DFT results

V4O4(PO4)F in P4/n; r²SCAN+U (remark: not an altermagnet); spin polarisation of a current along its best direction 0.00 %; largest altermagnetic splitting 0.00 eV; mean altermagnetic splitting 0.000 eV
SrMg2O3 in Immm; HSE; calculated least direct gap 5.03 eV; calculated band gap with spin-orbit coupling 5.03 eV
Sc3O5 in #14; r²SCAN; density 3.53 g/cm³; energy above competing phases 108 meV/atom; cohesive energy 6.80 eV/atom
Hg3Bi2P4 in #123; r²SCAN+rVV10; energy of formation 0.2 eV per atom
LaBiOSeS in #129; r²SCAN; net moment 0.0 μB per atom
LuScVFe3 in #186; r²SCAN; bulk modulus 94 GPa
Ti4O in #64; r²SCAN; volume 14 Å³ per atom
CoGeNS2 in #164; r²SCAN+rVV10; density 5.00 g/cm³; energy above competing phases 152 meV/atom; cohesive energy 4.26 eV/atom